Task: estimate the LMBJ result for KCuS (space group P63/mmc).
Answer: mean electron effective mass 0.31 electron masses

Q: What does DFT-r2SCAN give for YZrAs₂ (space group R3̄m) (on the lattice of YZrP2)?
A: The density of states within about 0.2 eV of the Fermi level is 0.378 states/eV per atom and the mean Fermi velocity is 6.441 10⁵ m/s.